Calculated properties

According to r2SCAN, YPS (space group Pnma, #62) has a density ρ of 4.20 g/cm^3, an E_compound − E_competing phases of -41 meV per atom and a cohesion energy of 5.29 eV atom⁻¹.